First-principles data

Rb2ZnSiTe4 (I-42m); DFT-HSE06; cell volume per atom: 34.9 A^3/atom
tetragonal SrHgTi2O6 (P42mc); r2SCANh, of the electrons alone, at long wavelengths; refractive index: 2.403; Δn: 0.113